Calculated properties

* MgK2SiSe4 (I-42m): HSE06 effective mass of electrons 0.29 m0
* Hf2Zr2SSe7 (P3m1): rev-vdW-DF2 (remark: doubtful: the gap is so narrow that the bands may be inverted) effective mass of electrons 0.47 m0
* PbGeBr4 (P2/m, No. 10): r2SCAN+rVV10+SOC effective mass of electrons 0.41 m0
* Li2BeSiTe4 (P1): PBEsol effective mass of electrons 0.49 m0
* CdCoAl4O8 (F-43m): r2SCAN+rVV10 effective mass of electrons 2.70 m0
* theta-alumina, +3.6% uniaxial strain along [100], other dimensions held: PBEsol effective mass of electrons 0.36 m0
* C22H10Cl4N2 (P-1): rVV10 effective mass of electrons 2.05 m0
* CdAg2C2O6 (P-3, No. 147): r2SCAN+rVV10 effective mass of electrons 0.53 m0
* C6H3I3 (P2_12_12_1, No. 19), at 1.5 GPa: rev-vdW-DF2 effective mass of electrons 1.75 m0
* PbBi2O6 (P-31m, No. 162): r2SCAN effective mass of electrons 0.39 m0
* Cs2H2Te (C2/c, No. 15): sX-LDA effective mass of electrons 0.57 m0
* Hf2GeSiO8 (I-4, No. 82), +1.5% biaxial strain in the (001) plane, other dimensions held: PBEsol effective mass of electrons 1.21 m0
* Mg6Te5Se (C2/m), -3.6% uniaxial strain along [010], other dimensions held: r2SCAN effective mass of electrons 0.24 m0
* CaAg2S2 (I4_1/amd, No. 141): r2SCAN effective mass of electrons 0.24 m0
* UO2F2 (R-3m): HSE06+D3(BJ) (remark: doubtful) effective mass of electrons 7.52 m0
* MgCu2SiSSe3 (Cm), +0.8% biaxial strain in the (001) plane: r2SCAN effective mass of electrons 0.19 m0